Computed values

1. dehydrated amorphous SiO<sub>2</sub> with strained, exposed Si sites and 1.4 free OH/nm², C atom (in C2H3O2; bonded to 2 O and C) of reacted acetic acid (split into C2H3O2 (on Si) and H (on O)), coverage 0.69 per nm²: r²SCAN ΔSCF on r²SCAN+rVV10 geometries (remark: its lab check passed, but had no case like this; one small patch, and a learned potential made the glass; the surface is metastable, as it has a lower form; other products may be lower; less sure, as electrons probably drifted into a level that the hole pulls down) C 1s binding energy (referenced to the vacuum level of the adsorbate-free surface, calibrated to one measured line) 295.20 eV